DFT results

Crystal  Space group  Functional  Result
orthorhombic Ni₅GeO₄(BO₃)₂  Pnma, no. 62  r2SCAN+U  modulus of rigidity 88.2 GPa; Young's modulus E 229 GPa
Ca2(O2)F2  C2/m  HSE  calculated band-gap energy 5.85 eV